* elementary step Zn(C2H5)Cl* + * → Zn(C2H5)* + Cl* on W(110): RPBE//rev-vdW-DF2 (remark: no saddle, as the path falls straight to the products; a reactant or product has no intact minimum) apparent barrier along the proposed path, referenced to the gas-phase reactant -0.55 eV
* SiH(CH3)2* dissociation into SiHCH3* and CH3* on Ir(111): r2SCAN+rVV10//rev-vdW-DF2 (remark: the same calculation in rev-vdW-DF2 missed its lab check; the path may rise further; only an estimate, as no saddle converged; a reactant or product has no intact minimum; further bonds break past the saddle) forward activation barrier from the adsorbed reactant 0.09 eV
* insertion reaction SiH4 + GeH2 → GeH3SiH3 in the gas phase: CCSD(T)//ωB97X-D3(BJ) (remark: the same calculation in ωB97M-V missed its lab check on activation energies; its basis overbinds saddles with such heavy atoms, so the barrier is probably too low) Δ‡H at 298 K (singlet PES, referenced to separated reactants) -18.8 kJ mol⁻¹
* the reaction SiH3F* → SiH3* + F* on Si-terminated MnP-type RhSi(011) (axes b < a < c): RPBE//rev-vdW-DF2 (remark: only an estimate, as no saddle converged) forward activation barrier from the adsorbed reactant 0.30 eV, transition-state energy referenced to the vapour-phase reactant 0.18 eV
* C-adsorbed NiAl(100) (CsCl prototype, Al-terminated, one adsorbate atom per supercell), lateral cell area of 131 Å²: PBEsol + Boltzmann transport (remark: the same calculation in r2SCAN missed its lab check on pure metals) 1 - p (0 for a specular surface) 0.420, (ρ_film − ρ0)·t/2 for a thick film with two identical surfaces 4.82 μΩ cm nm, diffuse scattering cross section per defect 52.1 Å², Δ(ρt)/nd with nd in nm⁻² (clean surface as reference) 5.98 μΩ cm nm
* Cu(111) clean surface, reaction aniline → NHPh* + H* (dissociative adsorption), A = 0.88 nm² per surface cell: transition-state theory on r2SCAN+rVV10 (remark: this method missed its lab check on barriers) log₁₀ of the first-order rate constant for reaction from the adsorbed state, in s⁻¹, at 400 °C 5.2
* the reaction CH3NHC* → CH3NC* + H* on Ru(0001): r2SCAN+rVV10//rev-vdW-DF2 (remark: not checked against measurements) reaction energy with each species adsorbed separately 0.13 eV
* beta-Ga2O3 (C2/m), As on O's site, threefold (two tetrahedral Ga neighbors) O site, charge +1, no free-carrier scattering, 1e20 defects/cm³, axes b < c < a: PBEsol (partly with r2SCAN force constants) + T-matrix and Boltzmann transport (remark: the same calculation in r2SCAN missed its lab check on dopants that give free carriers; the defect's scattering is probably a little low) a-axis phonon thermal conductivity at 300 K 9.90 W/m-K, κph (∥ b, T = 300 K) 15.5 W/m-K, lattice thermal conductivity κL along c* at 300 K 12.8 W/m-K
* aqueous [Mg(C6H4O2)(H2O)4], octahedral, singlet, ligand bound by 2 phenolic O; ligand, in any protonation state: catecholate: ωB97M-V/SMD//B3LYP-D4 with 12 explicit outer waters total IAO charge on the outer water molecules -0.05 e
* amorphous Al2O3 with 7.2 OH per nm², bis(ethylcyclopentadienyl)ruthenium adsorbed on a full inhibitor layer of butylphosphonic acid (bound by BuPO3H2 + OH* → PC4H10O3* + H2O; 5.4 per nm²), less one molecule per cell,, 1.11 nm² cell: transition-state theory on ωB97M-V//r2SCAN+rVV10 (remark: not checked against measurements; one patch of a glass that a learned potential made; the reference layer relaxed to a lower form; the slab has a lower form; with estimated vibrations) Arrhenius activation energy of molecular desorption at 250 °C 0.92 eV, log10(k_des/s⁻¹) for molecular desorption at 150 °C 7.3, log10(k_des/s⁻¹) for molecular desorption at 250 °C 9.4, log10(k_des/s⁻¹) for molecular desorption at 350 °C 10.8
* low-cristobalite SiO2(101) (single-silanol coverage: 4.9 nm⁻²), band of the C-H stretch of CH bonded to two C and Ru (4 modes per cell) at the reacting site after the step O-H* + Ru(EtCp)(dmpd) → O-Ru(EtCp)* + Hdmpd (dmpd = 2,4-dimethylpentadienyl), in-plane cell area of 1.6 nm²: rev-vdW-DF2 (remark: the product may have lower forms) avg. bond length (stretching bonds) 1.091 Å
* HfI2 on the Hf/N-terminated (100) surface of HfN: r2SCAN+rVV10//rev-vdW-DF2 (remark: the same calculation in rev-vdW-DF2 missed its lab check) formation energy referenced to solid Hf and gas-phase HI and H2 -4.67 eV
* gas-phase dissociative electron attachment e⁻ + SiH2(OMe) → SiH(OMe)⁻ + H: B2GP-PLYP-D3(BJ)//ωB97X-D3(BJ) (remark: not checked against measurements) thermodynamic threshold energy at 0 K 2.00 eV
* amorphous SiO2 between Ru(0001) electrodes with 1.1 more O per nm², Ru atom (bonded to 1 O at 2.27 Å and 9 Ru at 2.58 to 2.77 Å; in the electrode's outer plane) in a stack: r2SCAN ΔSCF (remark: atoms' shifts narrowly missed their lab check; one small model of the interface) ΔEB(Ru 3d) relative to RuO4 vapor (solid referred to the Fermi level, vapor to the vacuum level) -15.45 eV, ΔBE (Ru 3d, vs. electrode-interior mean) -0.32 eV
* layered hexagonal (held flat) Ga0.75Sc0.25N with compensating vacancies on 2.08% of the cation sites and compensating vacancies on 2.08% of the N sites, stress-free, one quasi-random Ga35Sc12N47 cell: DFT-LDA a 3.389 Å, c lattice parameter 4.528 Å
* NH2/H-terminated AlN(10-10) (one NH2 on each surface Al, one H on each surface N), band of the N-H stretch of NH bonded to Al and Hf (one mode per cell) at the reacting site after the step N-H* + Hf(NMe2)4 → N-Hf(NMe2)3* + HNMe2, in-plane cell area of 0.9 nm²: r2SCAN+rVV10 (remark: noisy force constants; the product may have lower forms) wave number (harmonic) 3401 cm⁻¹, anharmonic wavenumber estimated from a Morse potential 3241 cm⁻¹, vibrational wavenumber in the harmonic approximation with hydrogen exchanged for deuterium 2481 cm⁻¹
* vacancy-compensated In-doped Pca2₁ HfO2, In on 6.25% of cation sites and vacancies on 1.56% of O sites, film orientation (001), biaxial strain +2%, alloy model: one Hf30In2O63 SQS, domain state: single, tensor axes: 1 = long axis, 3 = P direction from the fluorite reference: r2SCAN+rVV10 (remark: not checked against measurements) e33 -1.79 C/m2, e31 -2.63 C/m2, e32 -1.54 C/m2, e15 -0.44 C/m2, e24 0.44 C/m2
* wet-etch step in which OH⁻(aq) breaks the Si-Si bond of Si(GeH3)2(OH)-SiH3 (cluster model of SiGe), 3 additional explicit water molecules, 1 M etchant, associative mechanism: ωB97M-V/C-PCM//B3LYP-D4 (remark: this method missed its lab check; the change with temperature is unreliable) log10 k (Eyring, per bond, k in s⁻¹, 80 °C, 1 M etchant) 5.6
* (1 0 1) pentamolybdenum trisilicide surface (I4/mcm), outer planes as cut: Si/Mo/MoSi/Mo at depths of 0.0/0.3/0.4/0.5 Å, axes: 9.7 × 9.7 × 4.9 Å: RPBE//rev-vdW-DF2 (remark: not checked against measurements) E_surf (at mid-range chemical potentials) 2.15 J/m2
* Si (Fd-3m), in tension along [221], other stresses relaxed: r²SCAN tensile stress (true) at 1% extension 1.82 GPa, tensile stress (true) at 2.5% extension 4.44 GPa, tensile stress (true) at 5% extension 8.49 GPa, tensile stress (true) at 7.5% extension 12.1 GPa, tensile stress (true) at 10% extension 15.1 GPa, tensile stress (true) at 12.5% extension 17.7 GPa
* TiI3 adspecies on the Al termination of Al3Ti(110): detailed balance with unit sticking on optB88-vdW//rev-vdW-DF2 (remark: the same calculation in rev-vdW-DF2 missed its lab check on binding energies) log10(k_des/s⁻¹) at 200 °C -13.0, log10(k_des/s⁻¹) at 300 °C -7.7, log10(k_des/s⁻¹) at 400 °C -3.9
* elementary step CH3CH* + * → CH3C* + H* on Rh(111): harmonic transition-state theory on RPBE//rev-vdW-DF2 log10 of the forward rate coefficient in s⁻¹ at 200 °C 13.0, log10 of the forward rate coefficient in s⁻¹ at 300 °C 13.1, log10 of the forward rate coefficient in s⁻¹ at 400 °C 13.1, log₁₀(k_−1/s⁻¹), reverse step, per site with θ = 1 for each reacting adsorbate, T = 300 °C 6.1
* hafnium substituting for zinc together with added hydrogen near the amorphous HfO2/amorphous InGaZn4O7 interface, depth in a-InGaZn4O7 = 2.1 Å, relative to interface 1: r²SCAN (remark: one site in one model; not checked against measurements) binding energy versus interstitial H 5.8 Å into amorphous InGaZn4O7, positive if bound, p-type limit with EF at the a-InGaZn4O7 VBM 0.57 eV, Eb(H) referenced to H interstitial 5.8 Å inside a-InGaZn4O7, bound > 0, EF = EC of a-InGaZn4O7 0.57 eV
* amorphous InGaZnO4 of low density (4.75 g/cm³), O atom (bonded to 1 Ga and 2 Zn at 1.81 to 1.92 Å), defect-free, quenched sample 8: r2SCAN with semicore states (remark: such values missed their lab check; a learned potential made the glass) NQCC C_Q for ¹⁷O 3.74 MHz